Calculated properties

We ran PBEsol on HSE06 geometries on a substitutional Mg impurity at the Al site paired with a substitutional Zr impurity at the Al site in wurtzite AlN (charge +1, spin 1/2, about Cs symmetry, nucleus: N with 3 Al at 1.91 Å and 1 Mg at 2.18 Å, with the most spin) and found that its isotropic ¹⁴N hfcc is 8.96 MHz, its ¹⁴N dipolar HFCC A_dip (A∥ = A_iso + 2A_dip) is 18.4 MHz, its ¹⁴N quadrupole coupling constant e²qQ/h is 2.86 MHz and its Voronoi spin population of the atom is 0.394 electrons. When the Pt interstitial in wurtzite GaN (space group P63mc, No. 186) (charge +3, spin 1/2, about C1 symmetry, nucleus: N with 4 Ga at 1.96 to 2.03 Å and 1 Pt at 2.39 Å, 2.39 Å from the atom with the most spin) is calculated with HSE06 (remark: this charge is never the stable one), the isotropic ¹⁴N hfcc is 38.1 MHz, the ¹⁴N dipolar HFCC A_dip (A∥ = A_iso + 2A_dip) is 11.5 MHz, the Voronoi spin population of the atom is 0.220 electrons, the site-projected net spin of s character (PAW sphere) is 0.015 electrons and the atomic p spin population ρp (PAW sphere) is 0.156 electrons.